gas-phase dissociative electron attachment e⁻ + AlH2(NMe2) → AlH(NMe2)⁻ + H | B2GP-PLYP-D3(BJ)//ωB97X-D3(BJ) (remark: not checked against measurements) | thermochemical threshold Eth(0 K): 2.63 eV
dissociative electron attachment to gas-phase SeOF3 yielding SeF3⁻ + O | r²SCAN-D4//ωB97X-D3(BJ) (remark: not checked against measurements) | thermochemical threshold Eth(0 K): -0.05 eV